First-principles data

At the finite-field PBEsol level, those unreacted O-H bonds that were held in place (4 per cell) around the step O-H* + Ru(EtCp)(dmpd) → O-Ru(EtCp)* + Hdmpd (dmpd = 2,4-dimethylpentadienyl) on OH-covered monoclinic HfO2(-111) (2.3 terminal OH nm⁻², 2.3 bridging OH nm⁻²) (1.3 nm² surface cell) (remark: not checked against measurements; each bond is taken as a local mode) shows a pre-reaction IR intensity summed over their stretching modes, with the field perpendicular to the surface of 104 km/mol.

At the finite-field PBEsol level, those unreacted Si-H bonds that were held in place (7 per cell) around the step Si-H* + HfCl4 → Si-HfCl3* + HCl on H-passivated Si(100)-2×1 surface made up of H–Si–Si–H dimers (1.2 nm² surface cell) (remark: not checked against measurements; the product may have lower forms; each bond is taken as a local mode) shows a total IR absorption intensity of these bonds' stretches in the step's product state (E-field along the surface normal) of 50 km/mol.

According to finite-field PBEsol, those unreacted N-H bonds that were held in place (13 per cell) around the step N-H* + SiMe3(NMe2) → N-SiMe3* + HNMe2 on GaN(10-10) with 1 ML NH2 atop surface Ga and 1 ML H atop surface N (one per site) (1.0 nm² surface cell) (remark: not checked against measurements; another conformer than in r2SCAN+rVV10; each bond is taken as a local mode) has a pre-reaction IR intensity summed over their stretching modes, with the field perpendicular to the surface of 64 km/mol.

According to finite-field PBEsol, those unreacted O-H bonds that were held in place (2 per cell) around the step Al-O-H* + HfCl4 → Al-O-HfCl3* + HCl (earlier: AlMe3 monomer binds at O-H and loses Me as CH4, then H2O replaces the grafted group's Me with OH, releasing CH4 (twice)) on α-cristobalite SiO2(101) surface with 4.9 single silanol groups per nm² (1.6 nm² surface cell) (remark: not checked against measurements; the product may have lower forms; each bond is taken as a local mode) has a total IR absorption intensity of these bonds' stretches in the step's product state (E-field along the surface normal) of 327 km/mol.

According to finite-field PBEsol, those unreacted O-H bonds that were held in place (16 per cell) around the step O-H* + Si(nPr)Cl3 → O-Si(nPr)Cl2* + HCl on hydroxylated α-Al2O3(0001) with a bridging OH density of 15.3 nm⁻² (1.4 nm² surface cell) (remark: not checked against measurements; each bond is taken as a local mode) has a pre-reaction IR intensity summed over their stretching modes, with the field perpendicular to the surface of 85 km/mol.

According to finite-field PBEsol, those unreacted Si-H bonds that were held in place (1 per cell) around the step Si-H* + Hf(NMe2)4 → Si-Hf(NMe2)3* + HNMe2 on Si0.5Ge0.5(100)-(2×1):H (one H bonded to each dimer atom) (1.2 nm² surface cell) (remark: not checked against measurements; one random arrangement of the alloy; each bond is taken as a local mode) has a pre-reaction IR intensity summed over their stretching modes, with the field perpendicular to the surface of 13 km/mol.

According to finite-field PBEsol, those unreacted O-H bonds that were held in place (6 per cell) around the step O-H* + HfCl4 → O-HfCl3* + HCl on β-Si3N4(0001) with 6.0 OH and 6.0 NH per nm² (1.5 nm² cell) (remark: not checked against measurements; each bond is taken as a local mode) has a pre-reaction IR intensity summed over their stretching modes, with the field perpendicular to the surface of 104 km/mol.

At the finite-field PBEsol level, those unreacted O-H bonds that were held in place (3 per cell) around the step O-H* + O-HfCl3* → (O)2HfCl2* + HCl (earlier: HfCl4 binds at O-H and loses Cl as HCl) on hydroxylated monoclinic ZrO2(-111), with 4.5 bridging OH per nm² (1.3 nm² cell) (remark: not checked against measurements; the product may have lower forms; each bond is taken as a local mode) shows a total IR absorption intensity of these bonds' stretches in the step's product state (E-field along the surface normal) of 35 km/mol.

According to finite-field PBEsol, those unreacted Ge-H bonds that were held in place (9 per cell) around the step SiH3CH3(g) → SiH2CH3* + H* (at two bonded surface atoms (bare Ge and bare Ge)) on otherwise hydrogen-terminated Ge(110) surface (1.4 nm² surface cell) (remark: not checked against measurements; the product may have lower forms; each bond is taken as a local mode) has a total IR absorption intensity of these bonds' stretches in the step's product state (E-field along the surface normal) of 115 km/mol.